At the r²SCAN+rVV10 with HSE06 band edges level, YOI on GeI2 (remark: this method failed a lab check: barrier for holes) shows a hole barrier from GeI2 into YOI of 0.601 eV. According to r²SCAN+rVV10 with HSE06 band edges, the cubic gallium phosphide (110)/tetragonal zinc diphosphide (001) heterojunction has a hole barrier from GaP into ZnP2 of -0.0956 eV and an electron barrier from ZnP2 into GaP of -0.00806 eV.